Q: What does HSE06 on r2SCAN geometries give for an O atom (bonded to 1 In, 2 Ga and 1 Zn; 3.33 Å from the defect) at interstitial H (charge -1; as a hydroxyl; nearest metals Ga at 2.4 Å, In at 2.5 Å, In at 2.8 Å, In at 3.2 Å and Zn at 3.3 Å) in amorphous InGaZnO4 quenched at 3 K/ps (remark: such values missed their lab check; a learned potential made the glass; it may ionize in a larger cell; metals trap two of the electrons, and in HSE06 such forms are almost never as stable as charge +1; includes a lasting rearrangement of the glass)?
A: The ¹⁷O quadrupolar coupling constant C_Q is -1.50 MHz.